Task: estimate the DFT-LDA result for orthorhombic NiFeB2 (Imma, no. 74).
Answer: density of electronic states g(E) within roughly 0.2 eV on either side of the Fermi level 0.485 states/eV per atom, spin polarisation near the Fermi level -32.43 % and highest spin magnetic moment among all atomic sites 0.674 μ_B